Simulation summary

Formula & Symmetry & Theory & Remark & Formation energy [eV atom⁻¹] \\
\hline
HgMg$_{3}$Se$_{2}$Te$_{2}$ & R3m & HSE06 & - & -1.00 \\
Nb$_{2}$PtTa$_{2}$ & Cm & PET-OMat-S (machine-learned potential) & - & -0.21 \\
CuIn3As2S2 & P-4m2 & PBEsol & - & -0.33 \\
CdAg2SnTe4 & I-42m & TM & doubtful: it includes the strain energy of another functional's geometry & -0.10 \\
Ag$_{4}$GePd$_{4}$ & I4/mmm & r2SCAN & - & -0.09 \\
Ge$_{2}$Ru$_{3}$Sc$_{3}$Si & P$\bar{6}$2m & LDA & doubtful: it includes the strain energy of another functional's geometry & -0.92 \\
Mo$_{3}$Rh & Immm & SG4 & - & 0.09 \\
CaCo$_{2}$Pb$_{2}$Sc & P$\bar{3}$m1 & r2SCAN+rVV10 & - & -0.18 \\